DFT results

When Au3K2BH4 [P3] is calculated with r2SCAN+rVV10, the calculated density is 6.17 g/cc, the energy relative to competing phases is 51 meV atom⁻¹, the atomisation energy per atom is 3.22 eV per atom and the electronic DOS g(EF) is 0.11 per eV per atom.

We ran r2SCAN+rVV10 on Sr3OI4 [P-1] and found that its calculated density is 4.50 g/cc, its energy relative to competing phases is 69 meV atom⁻¹ and its atomisation energy per atom is 4.01 eV per atom.

We ran r²SCAN on L21 MnCo2Si and found that its calculated density is 7.66 g/cc, its energy relative to competing phases is -122 meV atom⁻¹, its atomisation energy per atom is 4.83 eV per atom and its electronic DOS g(EF) is 0.28 per eV per atom.

When YLuS3 [Cmcm] is calculated with r²SCAN, the calculated density is 5.44 g/cc, the energy relative to competing phases is 12 meV atom⁻¹ and the atomisation energy per atom is 5.82 eV per atom.

When Lu3B2N4 [Immm] is calculated with r²SCAN, the calculated density is 9.99 g/cc, the energy relative to competing phases is 127 meV atom⁻¹, the atomisation energy per atom is 6.54 eV per atom and the electronic DOS g(EF) is 0.08 per eV per atom.

We ran r²SCAN on YAlGe [Cmcm] and found that its calculated density is 5.15 g/cc, its energy relative to competing phases is -27 meV atom⁻¹, its atomisation energy per atom is 4.59 eV per atom and its electronic DOS g(EF) is 0.26 per eV per atom.

When NbTl3S4 [I-43m] is calculated with r2SCAN+rVV10, the calculated density is 6.22 g/cc, the energy relative to competing phases is -38 meV atom⁻¹ and the atomisation energy per atom is 4.04 eV per atom.

When Na7LiO4 [P-43m] is calculated with r²SCAN, the calculated density is 2.43 g/cc, the energy relative to competing phases is 44 meV atom⁻¹ and the atomisation energy per atom is 3.10 eV per atom.

When WC-type zirconium monosulfide [P-6m2] is calculated with r2SCAN+rVV10, the calculated density is 5.76 g/cc, the atomisation energy per atom is 6.43 eV per atom and the electronic DOS g(EF) is 0.07 per eV per atom.

When NbGaGe [Cmcm] is calculated with r²SCAN, the calculated density is 8.00 g/cc, the energy relative to competing phases is 13 meV atom⁻¹, the atomisation energy per atom is 4.74 eV per atom and the electronic DOS g(EF) is 0.24 per eV per atom.

When RbPS3 [R3m] is calculated with r2SCAN+rVV10, the calculated density is 2.47 g/cc, the energy relative to competing phases is 76 meV atom⁻¹ and the atomisation energy per atom is 3.47 eV per atom.

When SrAg2 [P6/mmm] is calculated with r2SCAN+rVV10, the calculated density is 6.48 g/cc, the atomisation energy per atom is 3.00 eV per atom and the electronic DOS g(EF) is 0.352 per eV per atom.

When lutetium oxide iodide [Cmcm] is calculated with r2SCAN+D4, the calculated density is 6.49 g/cc and the energy relative to competing phases is 56 meV atom⁻¹.

When GeTe [Pnma] is calculated with r2SCAN+rVV10, the calculated density is 5.86 g/cc, the energy relative to competing phases is 57 meV atom⁻¹ and the atomisation energy per atom is 3.29 eV per atom. As measured, GeTe (R3m) has a cohesive energy of 589 kJ/mol (heats of formation). As measured, GeTe (rhombohedral, R3m) has a density of 6.19 g/cm³.

When TlSbO3 [P-31c] is calculated with r²SCAN, the calculated density is 6.79 g/cc, the energy relative to competing phases is -101 meV atom⁻¹ and the atomisation energy per atom is 4.03 eV per atom.

When ZrGe [Cmcm] is calculated with r²SCAN, the calculated density is 7.25 g/cc, the energy relative to competing phases is 13 meV atom⁻¹, the atomisation energy per atom is 5.64 eV per atom and the electronic DOS g(EF) is 0.30 per eV per atom.